First-principles data

transition-state theory on optB88-vdW//r2SCAN+rVV10 predicts that the reaction MoOF4 → MoOF3* + F* at a full inhibitor layer of butanethiol (bound by BuSH → C4H9S* + ½ H2; 6.1 per nm²) on bare W(110) slab (at a gas pressure of 10 Pa, in a 1.48 nm² simulation cell) (remark: not checked against measurements; from a constrained structure, not a true saddle; the top may be a constrained point on the way into the layer; with estimated vibrations) has a log10 kr (reverse reaction, kr in s⁻¹) at 400 °C of -5.9 and a log10 of the reactive sticking coefficient at 400 °C of -10.6. r2SCAN+rVV10 gives H2 adsorbed on amorphous HfO2 carrying chemisorbed O-Ru(EtCp)* (from Ru(EtCp)(dmpd) + O-H*, Hdmpd eliminated), 6.7 OH per nm² (1.19 nm² supercell) (remark: one patch of a glass that a learned potential made; the reference surface relaxed to a lower form) a nearest-neighbor distance from the molecule's H to surface Ru of 1.75 Å, a largest adsorption-induced H–H bond stretch in the molecule of 15 % and a total Bader charge of the adsorbed molecule of -0.04 e. transition-state theory on optB88-vdW//r2SCAN+rVV10 predicts that the reaction Mo(CO)6 → Mo(CO)5* + CO* at a full inhibitor layer of butyltrihydroxysilane (bound by Si(nBu)(OH)3 → SiC4H11O3* + ½ H2; 5.2 per nm²) on bare Mo(110) slab (at a gas pressure of 10 Pa, in a 1.54 nm² simulation cell) (remark: not checked against measurements; an inhibitor lifts off the surface, over an unknown barrier; from a constrained structure, not a true saddle; includes a rearrangement of the surface; other bonds change too; the final products' energy is unknown; the inhibitors move aside, over an unknown barrier; the reference layer relaxed to a lower form; with estimated vibrations) has a log₁₀ of the net reaction rate per surface site (s⁻¹) at 150 °C, side reactions ignored of -81.3, a log₁₀ of the net reaction rate per surface site (s⁻¹) at 250 °C, side reactions ignored of -66.5 and a log₁₀ of the net reaction rate per surface site (s⁻¹) at 350 °C, side reactions ignored of -56.4. transition-state theory on rev-vdW-DF2//r2SCAN+rVV10 predicts that H2 adsorbed on a full inhibitor layer of benzenethiol (bound by PhSH → C6H5S* + ½ H2; 2.8 per nm²) on clean TiN(100) surface (at a gas pressure of 10 Pa, in a 1.78 nm² simulation cell) (remark: r2SCAN+rVV10 missed its lab check on layers' densities and losses) has a log₁₀ of the equilibrium fractional surface coverage of the undissociated molecule at 250 °C, reactions excluded of -9.4. transition-state theory on rev-vdW-DF2//r2SCAN+rVV10 gives MoO2Cl2 adsorbed on a full inhibitor layer of pyridine (bound by pyridine → C5H4N* + ½ H2; 4.2 per nm²) on bare Pt(111) slab (1.67 nm² supercell) (remark: not checked against measurements; the adsorbed precursor is ionized, so this holds only at about one per cell; with estimated vibrations) an activation energy for molecular desorption from the Arrhenius equation at 400 °C of 0.69 eV, a log10 k_des (k_des in s⁻¹) for desorption of the intact molecule at 250 °C of 9.8, a log10 k_des (k_des in s⁻¹) for desorption of the intact molecule at 400 °C of 11.3 and a log10 k_des (k_des in s⁻¹) for desorption of the intact molecule at 550 °C of 12.2. transition-state theory on optB88-vdW//r2SCAN+rVV10 predicts that HCl adsorbed on a full inhibitor layer of acetic acid (bound by AcOH + OH* → C2H3O2* + H2O; 0.7 per nm²) on model SiOCH: methylated a-SiO2, 2.8 Si-CH3 nm⁻², 1.4 OH nm⁻² (at a gas pressure of 10 Pa, in a 1.45 nm² simulation cell) (remark: r2SCAN+rVV10 missed its lab check on layers' densities and losses; one patch of a glass that a learned potential made; the slab may have a lower form) has a log₁₀ of the equilibrium fractional surface coverage of the undissociated molecule at 250 °C, reactions excluded of -6.8. RPBE//r2SCAN+rVV10 predicts that bis(1-dimethylamino-2-propoxo)copper adsorbed on bare Ru(0001) slab (1.57 nm² supercell) (remark: not checked against measurements; the adsorbed molecule has a nearly broken bond) has a molecular ΔE_ads (negative for binding) of -0.96 eV. transition-state theory on optB88-vdW//r2SCAN+rVV10 predicts that the reaction [C6H5N]H* + Ru(EtCp)2 → [C6H5N]Ru(EtCp)* + EtCpH (Ru(EtCp)2 = bis(ethylcyclopentadienyl)ruthenium) at a full inhibitor layer of aniline (bound by aniline → C6H6N* + H*; 2.7 per nm²), less one molecule per cell, on Al2O3 (amorphous, bare surface) (at a gas pressure of 10 Pa, in a 1.11 nm² simulation cell) (remark: not checked against measurements; crowded by its periodic images; one patch of a glass that a learned potential made; with estimated vibrations) has a log₁₀ of the net reaction rate per surface site (s⁻¹) at 150 °C, side reactions ignored of -30.0, a log₁₀ of the net reaction rate per surface site (s⁻¹) at 250 °C, side reactions ignored of -21.7 and a log₁₀ of the net reaction rate per surface site (s⁻¹) at 350 °C, side reactions ignored of -17.5.